Compound; Functional; Remark; Segregation energy relative to the most stable site in bulk Cu (negative = favourable) [eV]
diffusion of zinc atoms along the Σ9 coincidence-site-lattice symmetric tilt boundary (221)[1-10] in fcc copper; r2SCAN; this method missed its lab check; -0.05